| formula | symmetry | method | unsigned on-site spin magnetic moment (Gd, w/ SOC) [μ_B] | total spin magnetic moment with spin-orbit coupling [μB per formula unit] |
|---|---|---|---|---|
| BiGd$_{6}$O$_{12}$ | R-3, No. 148 | r2SCAN meta-GGA | 6.78 | 40.82 |